compound & symmetry & system & method & remark & formation energy [eV/atom] \\
\hline
TiZrSi₄ & P2/c & - & DFT (r2SCAN) & - & -0.5 \\
B₂NP & R3m & - & PW91 & doubtful: it includes the strain energy of another functional's geometry & -0.4 \\
Al₂CuNiPt & P3m1 & - & DFT (PBEsol) & - & -0.5 \\
SiGe₇ & P4̄3m & - & DFT (LDA) & - & 0.0 \\
ZrHfS₄ & P2/m & 2D sheet, 1 ML & PBE+D3(BJ) & - & -1.6 \\
WHfN₂ & P6̄ & - & DFT (PBEsol) & - & -1.3 \\
BiSbSeTe₂ & P2/m & - & optB88-vdW & - & -0.3 \\
RbBS₃ & P2₁/c & - & DFT (PBEsol) & - & -0.8 \\
Al₄PAs₃ & Pm & - & DFT (r2SCAN) & - & -0.7 \\
Sn₂SiGe₃ & Cm & - & DFT (PBEsol) & - & 0.1 \\
SnNbS₃Se & P3m1 & - & r²SCAN+rVV10 & doubtful: it includes the strain energy of another functional's geometry & -0.8 \\
Mg₅CaTe₆ & Cm & - & DFT (LDA) & - & -0.9 \\